Relaxed structures from a DFT study of these cases:
- a Ge dangling bond (backed by two O and one Ge) with B in place of the Ge near the interface of GeO2 on Ge(001) (model 2)
- a Ge dangling bond (backed by two O and one Ge) near the interface of GeO2 on Ge(001) (model 2)

They can include metastable forms and reference structures, such as a clean host or a free molecule. Learned potentials proposed many of the starting structures, and made any amorphous part.

A periodic cell (BGe123H3O64, charge +2), relaxed in r2SCAN:
191
Lattice="11.3532 0 0 0 11.3532 0 -0.3471 0.6245 28.2975" pbc="T T T"
O 11.107 2.474 0.037
Ge 7.63 1.64 0.135
Ge 4.561 4.312 0.077
O 6.253 8.159 0.153
O 0.67 8.363 0.166
O 3.976 9.752 0.297
O 9.85 10.14 0.863
O 9.527 4.429 1.033
Ge 5.19 8.936 1.315
Ge 2.885 5.658 1.422
Ge 5.86 2.805 1.513
Ge 11.058 8.986 1.515
Ge 8.392 5.675 1.596
Ge 8.692 11.313 1.594
Ge 2.244 0.718 1.704
Ge 0.373 2.399 1.704
Ge 1.355 4.366 2.827
Ge 4.101 7.252 2.821
Ge 9.794 7.277 2.813
Ge 6.892 10.124 2.787
Ge 4.182 1.618 2.914
Ge 6.959 4.36 3.045
Ge 1.281 10.202 2.97
Ge 9.911 1.473 3.084
Ge 11.246 5.826 4.218
Ge 8.315 8.652 4.241
Ge 5.568 0.155 4.321
Ge 5.532 5.878 4.339
Ge 2.702 8.668 4.286
Ge 8.454 2.96 4.392
Ge 2.792 3.062 4.356
Ge 11.258 11.45 4.547
Ge 9.869 4.431 5.731
Ge 1.268 7.25 5.702
Ge 6.981 7.263 5.747
Ge 4.141 10.079 5.721
Ge 1.367 1.612 5.779
Ge 6.97 1.57 5.765
Ge 4.127 4.48 5.794
Ge 9.726 10.034 5.768
Ge -0.073 3.015 7.195
Ge 5.562 3.017 7.185
Ge 8.422 5.831 7.157
Ge 2.685 5.868 7.204
Ge 11.193 8.634 7.179
Ge 5.563 8.676 7.181
Ge 2.755 11.508 7.188
Ge 8.374 11.493 7.212
Ge 1.267 10.115 8.548
Ge 4.131 1.605 8.602
Ge 9.826 1.584 8.574
Ge 1.294 4.434 8.637
Ge 6.981 4.439 8.58
Ge 9.8 7.232 8.618
Ge 4.132 7.274 8.594
Ge 6.95 10.103 8.625
Ge 8.406 3.013 10.004
Ge 5.554 5.834 10.042
Ge 8.371 8.647 10.046
Ge 2.703 8.706 9.988
Ge -0.11 11.527 10.042
Ge 5.552 11.549 10.05
Ge 2.723 3.007 10.078
Ge 11.22 5.827 10.079
Ge 6.963 1.654 11.426
Ge 1.315 7.29 11.406
Ge 4.084 10.142 11.401
Ge 9.804 10.08 11.413
Ge 1.29 1.6 11.495
Ge 4.144 4.433 11.495
Ge 9.787 4.397 11.469
Ge 6.939 7.254 11.487
Ge -0.103 8.664 12.848
Ge 8.351 11.509 12.78
Ge -0.14 3.019 12.945
Ge 8.357 5.797 12.935
Ge 2.723 5.904 12.886
Ge 5.463 8.703 12.858
Ge 2.75 11.53 12.917
Ge 5.582 3.034 12.962
Ge 9.715 1.532 14.229
Ge 9.897 7.182 14.249
Ge 6.863 10.186 14.178
Ge 1.278 4.548 14.297
Ge 1.329 10.052 14.264
Ge 4.203 1.551 14.359
Ge 4.059 7.349 14.37
Ge 6.96 4.44 14.472
Ge 8.24 8.572 15.376
Ge 2.774 3.113 15.565
Ge -0.095 11.514 15.555
Ge 8.337 2.86 15.744
Ge 5.801 6.292 15.81
Ge -0.145 5.865 15.89
Ge 2.633 8.704 15.874
Ge 5.625 11.481 15.868
O 7.104 7.437 16.089
H 3.606 3.966 16.531
Ge 1.186 1.792 16.777
O 8.789 9.351 16.853
Ge 10.062 3.989 17.02
Ge 7.184 1.404 17.316
Ge 10.327 10.093 17.302
Ge 4.024 10.151 17.28
Ge 1.025 7.495 17.392
O 0.043 2.929 17.526
O 5.237 6.271 17.492
O -0.04 8.802 17.991
O 6.13 2.513 18.25
Ge 2.599 0.608 18.346
O 4.549 8.982 18.53
O 9.614 11.187 18.52
B 8.276 11.357 18.5
O 9.253 4.269 18.559
O 1.7 6.696 18.82
Ge 5.333 7.439 18.823
O 3.381 2.122 18.899
O 7.324 10.708 19.17
O 6.881 7.921 19.512
O 1.504 11.159 19.463
Ge 4.992 2.309 19.558
O 4.496 6.472 20.023
Ge 9.985 4.171 20.143
O 10.872 5.679 20.342
Ge 1.257 5.913 20.343
O 5.148 0.768 20.366
O 11.05 2.801 20.396
Ge 7.35 9.379 20.354
O 2.025 4.327 20.553
O 5.2 3.625 20.654
O 8.939 9.154 20.981
Ge 5.144 5.288 21.142
O 8.66 3.855 21.217
Ge 1.206 11.32 21.179
Ge 1.111 3.064 21.395
O 10.862 11.095 21.428
O 1.893 1.526 21.624
O 6.714 5.827 21.665
O 1.696 6.881 21.728
O 6.367 10.005 21.655
O 2.051 10.005 21.916
Ge 5.68 11.591 21.933
Ge 9.817 9.989 22.265
Ge 7.977 4.896 22.428
O 4.054 5.363 22.5
O 4.093 8.27 22.484
O 6.536 1.564 22.652
Ge 3.121 6.811 22.743
O 9.288 5.92 22.939
O 0.587 3.647 22.955
Ge 3.399 9.802 22.977
O 4.399 11.216 23.05
O 10.434 8.625 23.158
O 8.8 10.99 23.28
O 7.372 3.999 23.787
Ge 9.38 7.402 23.84
O 7.723 7.995 23.977
Ge 6.739 2.426 24.16
O 0.615 11.052 24.162
H 1.232 10.32 24.355
O 2.768 6.798 24.463
Ge 0.948 3.302 24.625
O 2.819 9.6 24.633
O 2.595 2.717 24.728
Ge 8.489 11.266 24.979
O 7.893 1.554 25.138
O 5.373 2.791 25.177
O 10.242 7.113 25.319
O -0.092 2.127 25.396
O 0.7 4.827 25.405
Ge 3.374 8.125 25.434
O 5.123 8.238 25.42
Ge 6.844 8.537 25.396
O 7.182 10.249 25.573
Ge 0.135 11.767 25.679
Ge 3.827 2.729 25.951
O 9.875 11.155 26.048
Ge 10.757 5.694 26.166
O 9.351 4.696 26.508
O 7.541 7.564 26.677
O 1.279 11.316 26.935
O 3.851 1.283 26.955
O 3.488 4.104 26.994
O 2.582 8.04 26.972
H 6.604 1.74 27.183
O 5.312 6.104 27.624
O 0.112 6.327 27.63
Ge 2.677 11.751 27.927
Ge 9.163 3.832 28.022
Ge 6.61 7.2 28.109
Ge 1.288 7.552 28.078

A periodic cell (BGe123H3O64, charge +2), relaxed in r2SCAN:
191
Lattice="11.3532 0 0 0 11.3532 0 -0.3471 0.6245 28.2975" pbc="T T T"
O 11.084 2.503 0.042
Ge 4.543 4.337 0.098
O 6.199 8.178 0.108
Ge 7.608 1.653 0.166
O 0.632 8.372 0.157
O 3.953 9.764 0.299
O 9.836 10.158 0.863
O 9.51 4.479 1.014
Ge 5.179 8.954 1.317
Ge 5.835 2.827 1.527
Ge 2.877 5.674 1.455
Ge 11.041 9.004 1.525
Ge 8.371 5.701 1.623
Ge 8.681 11.33 1.61
Ge 2.216 0.74 1.729
Ge 0.347 2.427 1.716
Ge 1.336 4.382 2.847
Ge 4.103 7.275 2.837
Ge 9.782 7.298 2.83
Ge 6.88 10.138 2.795
Ge 4.163 1.633 2.929
Ge 1.267 10.211 2.985
Ge 9.896 1.493 3.097
Ge 6.944 4.373 3.061
Ge 11.229 5.843 4.224
Ge 8.294 8.669 4.245
Ge 5.548 0.17 4.32
Ge 5.524 5.898 4.345
Ge 2.694 8.684 4.286
Ge 8.434 2.981 4.397
Ge 2.776 3.081 4.361
Ge 11.239 0.118 4.545
Ge 9.863 4.437 5.742
Ge 1.266 7.258 5.707
Ge 4.137 10.086 5.732
Ge 1.363 1.617 5.787
Ge 6.961 1.577 5.77
Ge 4.126 4.489 5.8
Ge 6.978 7.271 5.76
Ge 9.718 10.04 5.774
Ge 8.415 5.842 7.147
Ge 2.745 0.169 7.171
Ge -0.079 3.025 7.181
Ge 5.556 3.033 7.168
Ge 2.683 5.878 7.186
Ge 11.18 8.642 7.154
Ge 5.553 8.687 7.17
Ge 8.365 11.504 7.191
Ge 1.27 10.106 8.536
Ge 4.141 1.603 8.591
Ge 9.82 1.589 8.571
Ge 1.299 4.438 8.629
Ge 6.985 4.443 8.577
Ge 9.81 7.229 8.614
Ge 4.132 7.274 8.592
Ge 6.959 10.103 8.618
Ge 2.727 3.011 10.034
Ge 8.409 3.029 9.975
Ge -0.124 5.833 10.048
Ge 5.556 5.841 10.013
Ge 8.376 8.65 10.009
Ge 2.693 8.707 9.952
Ge -0.12 11.518 9.999
Ge 5.558 11.56 10.004
Ge 1.29 1.593 11.447
Ge 6.971 1.657 11.4
Ge 1.324 7.287 11.397
Ge 4.118 10.12 11.355
Ge 9.81 10.068 11.4
Ge 4.145 4.434 11.468
Ge 9.795 4.409 11.454
Ge 6.954 7.252 11.467
Ge 8.344 11.512 12.726
Ge 2.741 5.908 12.844
Ge -0.112 8.648 12.823
Ge 5.476 8.699 12.802
Ge 2.751 11.504 12.814
Ge -0.126 3.017 12.881
Ge 5.596 3.05 12.916
Ge 8.386 5.823 12.897
Ge 6.906 10.152 14.147
Ge 9.736 1.505 14.167
Ge 1.299 4.525 14.241
Ge 1.378 10.02 14.198
Ge 4.154 1.575 14.26
Ge 9.885 7.205 14.285
Ge 4.122 7.32 14.337
Ge 6.957 4.481 14.439
Ge 8.244 8.598 15.429
Ge -0.008 11.541 15.447
Ge 2.778 3.119 15.529
Ge 8.429 2.919 15.673
Ge 5.431 11.324 15.746
Ge -0.121 5.813 15.828
Ge 5.847 6.325 15.809
Ge 2.647 8.632 15.803
O 7.091 7.519 16.218
H 3.642 3.95 16.489
Ge 1.207 1.797 16.755
Ge 6.746 1.655 16.876
O 8.841 9.466 16.875
Ge 10.098 3.994 17.053
Ge 10.501 10.015 17.134
Ge 1.091 7.375 17.326
Ge 3.913 10.089 17.296
O 0.013 2.856 17.545
O 5.253 6.246 17.497
O 0.005 8.691 17.89
Ge 2.566 0.59 18.34
O 6.2 2.487 18.3
O 4.595 8.996 18.537
O 9.26 4.256 18.579
O 9.98 11.094 18.583
O 1.745 6.639 18.801
Ge 5.332 7.427 18.804
O 3.412 2.091 18.868
B 8.795 10.883 18.967
O 7.566 10.76 19.265
O 6.879 7.958 19.518
O 1.513 11.14 19.49
Ge 4.982 2.299 19.583
O 4.515 6.478 20.028
Ge 9.997 4.162 20.163
O 10.898 5.664 20.337
Ge 1.287 5.883 20.331
O 5.224 0.757 20.356
O 11.053 2.784 20.41
Ge 7.284 9.338 20.472
O 5.229 3.632 20.635
O 2.041 4.291 20.555
O 8.926 9.254 20.987
Ge 5.161 5.295 21.147
O 8.677 3.852 21.245
Ge 1.192 11.314 21.2
Ge 1.112 3.054 21.417
O 10.837 11.104 21.436
O 1.9 1.513 21.629
O 6.74 5.831 21.64
O 1.718 6.857 21.712
O 6.289 10.013 21.7
O 1.995 9.98 21.94
Ge 5.627 11.624 21.98
Ge 9.827 10.012 22.342
Ge 7.983 4.9 22.446
O 4.075 5.361 22.501
O 4.074 8.277 22.463
O 6.498 1.577 22.692
Ge 3.127 6.804 22.752
O 0.584 3.646 22.963
O 9.278 5.936 22.958
Ge 3.354 9.785 22.994
O 4.31 11.238 23.035
O 10.422 8.602 23.154
O 8.775 11 23.318
O 7.333 4.018 23.788
Ge 9.363 7.404 23.888
O 7.721 8.035 23.993
Ge 6.708 2.452 24.203
O 0.534 11.013 24.173
H 1.163 10.29 24.364
O 2.769 6.791 24.463
Ge 0.928 3.31 24.646
O 2.776 9.581 24.639
O 2.572 2.725 24.75
Ge 8.46 11.287 25.025
O 7.881 1.582 25.153
O 5.331 2.821 25.183
O -0.124 2.12 25.374
O 0.666 4.845 25.39
O 10.232 7.127 25.355
O 5.099 8.264 25.351
Ge 6.819 8.552 25.422
Ge 3.354 8.117 25.459
O 7.141 10.273 25.581
Ge 0.113 11.768 25.699
Ge 3.796 2.75 25.99
O 9.848 11.168 26.081
Ge 10.741 5.696 26.204
O 9.333 4.697 26.508
O 7.511 7.569 26.686
O 1.285 11.327 26.917
O 3.832 1.297 26.971
O 3.456 4.135 27.007
O 2.564 8.029 26.984
H 6.584 1.767 27.206
O 5.29 6.121 27.619
O 0.119 6.32 27.651
Ge 9.132 3.85 28.041
Ge 2.657 11.77 27.959
Ge 6.582 7.217 28.136
Ge 1.272 7.564 28.121

A periodic cell (BGe123H3O64), relaxed in r2SCAN:
191
Lattice="11.3532 0 0 0 11.3532 0 -0.3471 0.6245 28.2975" pbc="T T T"
O 11.098 2.504 0.058
Ge 4.558 4.326 0.098
O 6.215 8.183 0.134
Ge 7.624 1.654 0.168
O 0.645 8.364 0.169
O 3.962 9.767 0.311
O 9.842 10.151 0.872
O 9.52 4.484 1.02
Ge 5.184 8.956 1.336
Ge 2.883 5.669 1.449
Ge 5.846 2.82 1.536
Ge 11.05 8.999 1.536
Ge 8.378 5.703 1.636
Ge 8.688 11.326 1.618
Ge 2.226 0.739 1.743
Ge 0.356 2.425 1.734
Ge 4.102 7.269 2.846
Ge 9.788 7.298 2.846
Ge 6.886 10.14 2.811
Ge 4.172 1.633 2.946
Ge 1.344 4.384 2.858
Ge 1.271 10.21 2.999
Ge 9.9 1.489 3.11
Ge 6.95 4.371 3.072
Ge 11.234 5.842 4.242
Ge 5.554 0.169 4.341
Ge 2.696 8.681 4.302
Ge 8.299 8.669 4.263
Ge 8.436 2.978 4.415
Ge 2.781 3.083 4.377
Ge 5.525 5.894 4.359
Ge 11.241 0.115 4.563
Ge 1.267 7.258 5.729
Ge 4.14 10.083 5.749
Ge 1.366 1.617 5.804
Ge 6.964 1.576 5.794
Ge 9.866 4.435 5.761
Ge 4.127 4.488 5.822
Ge 6.979 7.269 5.774
Ge 9.719 10.039 5.796
Ge 2.748 0.169 7.19
Ge -0.078 3.024 7.203
Ge 5.555 3.031 7.194
Ge 8.414 5.84 7.167
Ge 2.682 5.878 7.211
Ge 11.178 8.641 7.18
Ge 5.554 8.683 7.19
Ge 8.364 11.5 7.218
Ge 4.139 1.601 8.62
Ge 9.823 1.585 8.594
Ge 6.985 4.441 8.601
Ge 9.803 7.228 8.639
Ge 4.134 7.273 8.617
Ge 1.27 10.11 8.558
Ge 6.952 10.1 8.646
Ge 1.297 4.437 8.656
Ge 8.404 3.017 9.997
Ge 5.553 5.837 10.04
Ge 8.367 8.647 10.04
Ge 2.693 8.71 9.973
Ge -0.112 11.525 10.029
Ge 5.549 11.553 10.04
Ge 2.724 3.01 10.065
Ge 11.218 5.83 10.075
Ge 6.97 1.646 11.431
Ge 1.323 7.288 11.413
Ge 4.096 10.122 11.398
Ge 9.81 10.072 11.418
Ge 1.296 1.594 11.492
Ge 4.15 4.425 11.501
Ge 9.785 4.396 11.478
Ge 6.944 7.248 11.5
Ge -0.106 8.656 12.837
Ge 5.46 8.7 12.833
Ge 8.352 11.506 12.756
Ge -0.136 3.014 12.918
Ge 5.586 3.03 12.949
Ge 8.362 5.794 12.918
Ge 2.731 5.905 12.862
Ge 2.753 11.523 12.88
Ge 9.726 1.517 14.211
Ge 1.341 10.046 14.246
Ge 6.881 10.164 14.165
Ge 4.201 1.536 14.338
Ge 1.296 4.535 14.277
Ge 9.888 7.184 14.26
Ge 4.082 7.327 14.368
Ge 6.967 4.436 14.471
Ge 8.233 8.563 15.364
Ge 2.777 3.1 15.536
Ge -0.088 11.506 15.526
Ge 8.351 2.852 15.719
Ge 5.818 6.277 15.788
Ge 2.643 8.693 15.842
Ge 5.623 11.47 15.826
Ge -0.132 5.848 15.857
O 7.085 7.456 16.122
H 3.611 3.937 16.514
Ge 1.192 1.78 16.75
O 8.779 9.367 16.839
Ge 10.08 3.974 16.995
Ge 4.034 10.139 17.247
Ge 7.194 1.376 17.267
Ge 10.331 10.086 17.27
Ge 1.029 7.484 17.353
O 0.05 2.91 17.528
O 5.263 6.227 17.488
O -0.045 8.785 17.961
Ge 2.605 0.59 18.308
O 6.168 2.481 18.256
O 9.273 4.267 18.545
O 4.576 8.968 18.502
O 9.621 11.163 18.515
B 8.284 11.345 18.47
O 1.696 6.696 18.807
Ge 5.354 7.424 18.785
O 3.391 2.102 18.884
O 7.331 10.716 19.168
Ge 5.002 2.287 19.533
O 6.893 7.91 19.509
O 1.509 11.158 19.451
O 4.513 6.474 20.008
Ge 9.997 4.159 20.125
Ge 1.266 5.91 20.322
Ge 7.357 9.377 20.332
O 5.134 0.758 20.374
O 11.057 2.788 20.399
O 10.882 5.664 20.36
O 2.033 4.321 20.542
O 5.202 3.611 20.631
O 8.941 9.145 20.982
Ge 5.151 5.276 21.111
O 8.678 3.844 21.213
Ge 1.215 11.316 21.16
Ge 1.122 3.061 21.388
O 10.873 11.086 21.437
O 1.895 1.519 21.628
O 6.722 5.809 21.646
O 6.381 9.997 21.648
O 1.709 6.868 21.718
O 2.059 10.005 21.907
Ge 5.685 11.577 21.927
Ge 9.819 9.98 22.262
Ge 7.981 4.882 22.416
O 4.071 5.354 22.48
O 4.099 8.262 22.471
O 6.538 1.55 22.653
Ge 3.136 6.798 22.73
O 9.28 5.914 22.944
O 0.608 3.649 22.951
Ge 3.402 9.79 22.971
O 4.413 11.195 23.056
O 10.426 8.616 23.163
O 8.807 10.984 23.283
O 7.37 3.987 23.775
Ge 9.371 7.394 23.85
O 7.716 7.984 23.995
Ge 6.733 2.417 24.159
O 0.621 11.044 24.178
H 1.25 10.322 24.375
O 2.786 6.782 24.451
Ge 0.949 3.304 24.626
O 2.81 9.581 24.62
O 2.593 2.718 24.746
Ge 8.491 11.262 24.981
O 7.893 1.549 25.134
O 5.361 2.78 25.164
O 10.236 7.107 25.326
O -0.099 2.126 25.382
O 0.689 4.83 25.396
Ge 3.367 8.113 25.437
O 5.115 8.247 25.4
Ge 6.838 8.532 25.416
O 7.183 10.247 25.571
Ge 0.139 11.77 25.69
Ge 3.827 2.738 25.972
O 9.876 11.156 26.05
Ge 10.753 5.69 26.182
O 9.35 4.689 26.513
O 7.528 7.571 26.703
O 1.283 11.337 26.945
O 3.844 1.298 26.979
O 3.501 4.131 26.988
O 2.558 8.039 26.961
H 6.612 1.781 27.196
O 5.306 6.122 27.64
O 0.122 6.325 27.632
Ge 9.149 3.854 28.049
Ge 2.667 11.775 27.968
Ge 6.595 7.224 28.148
Ge 1.283 7.56 28.105

A periodic cell (BGe123H3O64, charge +2), relaxed in HSE06:
191
Lattice="11.3532 0 0 0 11.3532 0 -0.3471 0.6245 28.2975" pbc="T T T"
O 11.091 2.51 0.076
Ge 4.56 4.337 0.116
Ge 7.625 1.667 0.188
O 6.218 8.179 0.151
O 0.641 8.354 0.192
O 3.975 9.791 0.337
O 9.831 10.15 0.893
O 9.516 4.494 1.033
Ge 5.19 8.96 1.341
Ge 5.847 2.83 1.548
Ge 2.884 5.677 1.453
Ge 11.043 9.005 1.541
Ge 8.381 5.713 1.64
Ge 8.686 11.33 1.626
Ge 0.357 2.429 1.742
Ge 2.224 0.745 1.753
Ge 4.101 7.28 2.846
Ge 6.883 10.145 2.812
Ge 4.172 1.64 2.946
Ge 1.345 4.389 2.857
Ge 9.787 7.307 2.851
Ge 1.266 10.215 3
Ge 9.899 1.494 3.114
Ge 6.951 4.384 3.075
Ge 11.236 5.847 4.234
Ge 5.552 0.176 4.336
Ge 2.695 8.688 4.296
Ge 8.296 8.678 4.258
Ge 8.438 2.986 4.407
Ge 2.783 3.089 4.37
Ge 5.524 5.906 4.353
Ge 11.243 0.12 4.561
Ge 9.869 4.44 5.749
Ge 1.27 7.261 5.717
Ge 4.139 10.088 5.739
Ge 1.37 1.623 5.793
Ge 6.966 1.583 5.78
Ge 4.131 4.496 5.809
Ge 6.981 7.276 5.767
Ge 9.719 10.043 5.786
Ge 8.419 5.845 7.15
Ge 2.749 0.172 7.175
Ge -0.075 3.028 7.185
Ge 5.559 3.037 7.173
Ge 2.686 5.882 7.193
Ge 11.182 8.644 7.16
Ge 5.556 8.69 7.176
Ge 8.367 11.508 7.198
Ge 1.272 10.109 8.537
Ge 4.144 1.606 8.594
Ge 9.823 1.592 8.572
Ge 1.303 4.44 8.633
Ge 6.989 4.447 8.579
Ge 9.812 7.231 8.617
Ge 4.136 7.277 8.596
Ge 6.961 10.107 8.621
Ge 2.729 3.011 10.035
Ge 8.412 3.03 9.974
Ge -0.122 5.834 10.049
Ge 5.558 5.842 10.012
Ge 2.695 8.71 9.95
Ge 8.376 8.651 10.008
Ge -0.119 11.52 9.997
Ge 5.56 11.562 10.005
Ge 1.291 1.591 11.445
Ge 6.972 1.66 11.398
Ge 1.33 7.287 11.394
Ge 4.12 10.12 11.353
Ge 9.813 10.067 11.395
Ge 4.149 4.432 11.465
Ge 9.798 4.409 11.452
Ge 6.955 7.254 11.464
Ge 8.345 11.511 12.719
Ge 2.745 5.906 12.839
Ge -0.108 8.648 12.814
Ge 5.474 8.698 12.798
Ge 2.749 11.503 12.808
Ge -0.123 3.016 12.876
Ge 5.595 3.049 12.911
Ge 8.387 5.825 12.886
Ge 6.909 10.15 14.139
Ge 9.74 1.501 14.158
Ge 1.302 4.522 14.233
Ge 1.379 10.016 14.192
Ge 4.151 1.572 14.253
Ge 9.887 7.205 14.27
Ge 4.125 7.316 14.334
Ge 6.958 4.483 14.425
Ge 8.249 8.593 15.415
Ge -0.007 11.538 15.441
Ge 2.778 3.118 15.526
Ge 8.436 2.929 15.651
Ge 5.421 11.319 15.726
Ge -0.123 5.809 15.809
Ge 5.857 6.32 15.795
Ge 2.64 8.62 15.795
O 7.111 7.498 16.186
H 3.646 3.948 16.485
Ge 1.205 1.795 16.75
Ge 6.722 1.682 16.839
O 8.848 9.467 16.85
Ge 10.103 3.995 17.042
Ge 10.499 10.011 17.123
Ge 1.08 7.364 17.315
Ge 3.911 10.082 17.278
O 0.006 2.849 17.525
O 5.281 6.243 17.483
O 0.001 8.684 17.859
Ge 2.566 0.576 18.326
O 6.198 2.484 18.277
O 4.621 8.984 18.491
O 9.269 4.284 18.557
O 9.974 11.072 18.577
O 3.429 2.061 18.843
O 1.7 6.616 18.792
Ge 5.343 7.42 18.786
B 8.793 10.851 18.955
O 7.558 10.737 19.218
O 6.873 7.953 19.52
O 1.534 11.119 19.484
Ge 4.986 2.301 19.561
O 4.522 6.478 20.003
Ge 9.962 4.18 20.154
O 5.255 0.78 20.349
Ge 1.248 5.889 20.333
O 11.008 2.805 20.418
O 10.866 5.671 20.354
Ge 7.279 9.344 20.447
O 5.198 3.647 20.594
O 1.984 4.296 20.567
O 8.923 9.303 20.95
Ge 5.136 5.297 21.132
O 8.628 3.875 21.21
Ge 1.19 11.309 21.184
Ge 1.068 3.051 21.418
O 10.845 11.104 21.454
O 1.868 1.518 21.59
O 6.7 5.816 21.665
O 1.704 6.867 21.696
O 6.297 10.027 21.673
O 1.99 9.991 21.943
Ge 5.633 11.629 21.967
Ge 9.821 10.009 22.329
Ge 7.956 4.89 22.444
O 4.038 5.37 22.469
O 4.054 8.278 22.454
O 6.496 1.561 22.706
Ge 3.106 6.812 22.739
O 9.245 5.927 22.948
O 0.558 3.596 22.979
Ge 3.351 9.788 22.981
O 4.305 11.235 22.994
O 10.386 8.58 23.114
O 8.793 10.981 23.335
O 7.343 3.992 23.786
Ge 9.347 7.389 23.875
O 7.71 8.011 24.007
Ge 6.709 2.437 24.21
O 0.553 10.985 24.228
O 2.766 6.809 24.448
H 1.216 10.298 24.418
O 2.802 9.587 24.631
Ge 0.926 3.296 24.658
O 2.577 2.75 24.765
Ge 8.464 11.273 25.034
O 7.871 1.558 25.155
O 5.329 2.796 25.179
O 10.219 7.106 25.331
O -0.094 2.102 25.407
O 0.648 4.834 25.378
O 5.099 8.251 25.366
Ge 6.816 8.539 25.429
Ge 3.356 8.121 25.451
O 7.152 10.252 25.574
Ge 0.118 11.753 25.734
Ge 3.802 2.755 25.997
O 9.846 11.168 26.088
Ge 10.742 5.697 26.198
O 9.348 4.699 26.539
O 7.505 7.577 26.701
O 3.811 1.308 26.979
O 3.496 4.137 27.018
O 2.552 8.045 26.966
O 1.279 11.334 26.964
H 6.606 1.795 27.219
O 0.135 6.335 27.623
O 5.309 6.127 27.665
Ge 2.664 11.774 27.982
Ge 9.151 3.864 28.073
Ge 1.28 7.566 28.113
Ge 6.595 7.227 28.156
